{"compound": "Mg3Rh3Pb", "space_group": "R-3m", "method": "r2SCAN", "theoretical density [g/cm3]": 7.93, "formation energy ΔEcp relative to the most competing phases [meV atom⁻¹]": -12, "total density of states (TDOS) at EF [per eV per atom]": 0.15}
{"compound": "NaIr2O6", "space_group": "P-31m", "method": "PBEsol", "theoretical density [g/cm3]": 7.15, "total density of states (TDOS) at EF [per eV per atom]": 0.32}